Simulation summary

When $\mathrm{Sn_{Sc}}$ in AlB2-type scandium diboride (1 of 8 replaced) is calculated with SCAN+rVV10 (remark: doubtful: it includes the strain energy of another functional's geometry), the substitution energy E$_{sub}$ is 4.69 eV.
When Si substituting for P in GaAl5PAs5 (Pmm2) (1 in 4) is calculated with PET-MAD-S 1.6 (machine-learned potential), the substitution energy E$_{sub}$ is 1.93 eV.
When $\mathrm{S_{Cl}}$ in AgBi$_{2}$Se$_{3}$Cl (P2$_{1}$/m, No. 11) (1 of 4 replaced) is calculated with optB86b-vdW (remark: doubtful: it includes the strain energy of another functional's geometry), the substitution energy E$_{sub}$ is 1.77 eV.
When Zn substituting for Cu in CuHgF5 (C2/m) (1 in 4) is calculated with r²SCAN, the substitution energy E$_{sub}$ is -1.30 eV.
We ran LAK on $\mathrm{Pd_{Si}}$ (site 2 of 3) in calcium metasilicate-walstromite (1 of 6 replaced) (remark: doubtful: it includes the strain energy of another functional's geometry) and found that its substitution energy E$_{sub}$ is 9.90 eV.
We ran PBEsol on Ni substituting for Si in Mn2CoSi (Pmmm) (1 in 8) and found that its substitution energy E$_{sub}$ is 2.09 eV.
When $\mathrm{Pb_{Al}}$ (3-fold site) in YAl$_{3}$C$_{3}$ (yttrium aluminum carbide) (P6$_{3}$/mmc, No. 194) (1 of 18 replaced) is calculated with r²SCAN (remark: doubtful), the substitution energy E$_{sub}$ is 4.90 eV.
We ran PBEsol on $\mathrm{P_{S}}$ (next to 2 Cr, 1 Ga and 1 Ti) in Ti$_{2}$Cr$_{2}$GaS$_{8}$ (titanium chromium gallium sulfide) (Imm2, No. 44) (1 of 16 replaced) and found that its substitution energy E$_{sub}$ is 1.28 eV.
We ran r²SCAN on $\mathrm{Fe_{Mn}}$ in intermetallic MnGa$_{12}$ (Im$\bar{3}$, No. 204) (1 of 4 replaced) and found that its substitution energy E$_{sub}$ is 0.48 eV.
When a substitutional vanadium impurity at the Sn site in chalcopyrite zinc tin antimonide (1 of 8 replaced) is calculated with r²SCAN (remark: doubtful), the substitution energy E$_{sub}$ is 0.98 eV.
When Ag substituting for Mg in MgCuIn4 (I4/mcm) (1 in 4) is calculated with rev-vdW-DF2 (remark: doubtful: it includes the strain energy of another functional's geometry), the substitution energy E$_{sub}$ is 0.09 eV.
When $\mathrm{Cd_{Mg}}$ in intermetallic Mg$_{2}$MoPd$_{9}$ (P4/mmm, No. 123) (1 of 8 replaced) is calculated with PET-OMat-S (machine-learned potential), the substitution energy E$_{sub}$ is 0.90 eV.
When $\mathrm{Bi_{Sn}}$ in Sn$_{2}$GeS$_{2}$Se$_{4}$ (C2/m, No. 12) (1 of 6 replaced) is calculated with rVV10, the substitution energy E$_{sub}$ is 0.89 eV.
We ran HSE06 on $\mathrm{Zr_{Sr}}$ in intermetallic SrY$_{2}$Al$_{9}$ (R$\bar{3}$m, No. 166) (1 of 4 replaced) and found that its substitution energy E$_{sub}$ is 0.57 eV.
We ran PET-OMAD-S (machine-learned potential) on $\mathrm{S_{P}}$ (site 1 of 4) in In$_{2}$PAs (R3m, No. 160) (1 of 12 replaced) and found that its substitution energy E$_{sub}$ is -0.48 eV.
We ran r²SCAN on Sn substituting for Bi in rhombohedral Bi (R-3m) (1 in 32) (remark: doubtful) and found that its substitution energy E$_{sub}$ is 0.34 eV.
When Si substituting for Ga (site 2 of 3) in La2CuGa4Al3 (C222) (1 in 12) is calculated with LDA (remark: doubtful: it includes the strain energy of another functional's geometry), the substitution energy E$_{sub}$ is 0.55 eV.
When $\mathrm{Sb_{Ge}}$ in Mn$_{2}$Ge (manganese germanide) (P6$_{3}$/mmc, No. 194) (1 of 12 replaced) is calculated with MACE-MPA-0 (machine-learned potential), the substitution energy E$_{sub}$ is 0.80 eV.
When Cd substituting for Bi (site 2 of 2) in CaBi2ZrO6 (R3) (1 in 8) is calculated with SOGGA (remark: doubtful: it includes the strain energy of another functional's geometry), the substitution energy E$_{sub}$ is 1.66 eV.
When Al substituting for Co in CoSn2 (I4/mcm) (1 in 8) is calculated with SOGGA11 (remark: doubtful: it includes the strain energy of another functional's geometry), the substitution energy E$_{sub}$ is 0.52 eV.
When Ga substituting for Al in Cu3AlTe4 (P-43m) (1 in 4) is calculated with r2SCAN-L (remark: doubtful: it includes the strain energy of another functional's geometry), the substitution energy E$_{sub}$ is 0.65 eV.
When $\mathrm{Zr_{Ti}}$ in L12 titanium trialuminide (Pm$\bar{3}$m, No. 221) (1 of 8 replaced) is calculated with r²SCAN, the substitution energy E$_{sub}$ is -0.27 eV.
When $\mathrm{Lu_{Ca}}$ in CaCrF$_{5}$ (calcium chromium fluoride) (C2/c, No. 15) (1 of 4 replaced) is calculated with HSE06 (remark: doubtful: it includes the strain energy of another functional's geometry), the substitution energy E$_{sub}$ is -0.16 eV.
We ran r²SCAN on $\mathrm{Al_{B}}$ (6-fold site) in IrB$_{3}$ (iridium boride) (P6$_{3}$/mmc, No. 194) (1 of 54 replaced) and found that its substitution energy E$_{sub}$ is 2.08 eV.